Calculated properties

- La2Bi2O7 in Fd-3m: r²SCAN real permittivity ε′ at 633 nm 5.1, dielectric loss factor ε″ at 633 nm wavelength 0.04
- La2HfPd9 in P4/mmm: r²SCAN real permittivity ε′ at 633 nm 27, dielectric loss factor ε″ at 633 nm wavelength 24
- MgCuAu14 in P4/mmm: r²SCAN real permittivity ε′ at 633 nm -11, dielectric loss factor ε″ at 633 nm wavelength 3.6
- AgZn8Ga2 in C2/m: r²SCAN real permittivity ε′ at 633 nm -30, dielectric loss factor ε″ at 633 nm wavelength 24
- Y3Pd7P4 in C2/m: r²SCAN real permittivity ε′ at 633 nm 5.0, dielectric loss factor ε″ at 633 nm wavelength 14
- ScRhCuGa in F-43m: r²SCAN real permittivity ε′ at 633 nm -2.5, dielectric loss factor ε″ at 633 nm wavelength 12
- Y2CuAu in Amm2: r²SCAN real permittivity ε′ at 633 nm -9.8, dielectric loss factor ε″ at 633 nm wavelength 12
- WNiIr2 in Pmmm: r²SCAN real permittivity ε′ at 633 nm 3.2, dielectric loss factor ε″ at 633 nm wavelength 38
- Pt2GeSi2 in P21/m: r²SCAN real permittivity ε′ at 633 nm -1.7, dielectric loss factor ε″ at 633 nm wavelength 20
- Ni2CuGa in P4/mmm: r²SCAN real permittivity ε′ at 633 nm -8.1, dielectric loss factor ε″ at 633 nm wavelength 18
- CaCuAgGe2 in I-4m2: r²SCAN real permittivity ε′ at 633 nm 1.9, dielectric loss factor ε″ at 633 nm wavelength 8.9
- Sc3Zr2Al in Cmmm: r²SCAN real permittivity ε′ at 633 nm -6.9, dielectric loss factor ε″ at 633 nm wavelength 21
- Y2Co3Ga in P63/mmc: r²SCAN real permittivity ε′ at 633 nm -2.9, dielectric loss factor ε″ at 633 nm wavelength 23
- CrMn2Fe5 in I4/mmm: r²SCAN real permittivity ε′ at 633 nm -4.9, dielectric loss factor ε″ at 633 nm wavelength 22
- Pd7InGa2 in I4/mmm: r²SCAN real permittivity ε′ at 633 nm -7.0, dielectric loss factor ε″ at 633 nm wavelength 21
- Y2RuAg in P4/mmm: r²SCAN real permittivity ε′ at 633 nm -2.4, dielectric loss factor ε″ at 633 nm wavelength 15
- Nb2V3Pt in P63/mmc: r²SCAN real permittivity ε′ at 633 nm 1.3, dielectric loss factor ε″ at 633 nm wavelength 32
- Sr2Pt3AgGe4 in P-4m2: r²SCAN real permittivity ε′ at 633 nm -10, dielectric loss factor ε″ at 633 nm wavelength 13
- Ca3Ni2Si7 in Cmmm: r²SCAN real permittivity ε′ at 633 nm -3.1, dielectric loss factor ε″ at 633 nm wavelength 17
- MnNi9Ga2 in P4/mmm: r²SCAN real permittivity ε′ at 633 nm -11, dielectric loss factor ε″ at 633 nm wavelength 28
- CaMgIn in P63/mmc: r²SCAN real permittivity ε′ at 633 nm -9.5, dielectric loss factor ε″ at 633 nm wavelength 16
- MgPd2Au in Fm-3m: r²SCAN real permittivity ε′ at 633 nm -8.0, dielectric loss factor ε″ at 633 nm wavelength 14
- Ba2Sr2Ga3 in C2/m: r²SCAN real permittivity ε′ at 633 nm -4.8, dielectric loss factor ε″ at 633 nm wavelength 12
- LiCaPt2Si2 in P-3m1: r²SCAN real permittivity ε′ at 633 nm -9.7, dielectric loss factor ε″ at 633 nm wavelength 11